Simulation summary

Calculations on LuRh2As2 (P4/nmm, tetragonal) with GGA-PBE yield a density of states within about 0.2 eV of the Fermi energy of 0.501 states/eV per atom. Calculations on MnZnSeTe (P3m1) with revTPSS (remark: not the ground state) yield a density of states within about 0.2 eV of the Fermi energy of 0.284 states/eV per atom, an avg. Fermi velocity v_F of 3.834 10⁵ m/s, a spin polarization near the Fermi level of -1.59 % and a largest local magnetic moment (spin contribution) of 4.169 μB.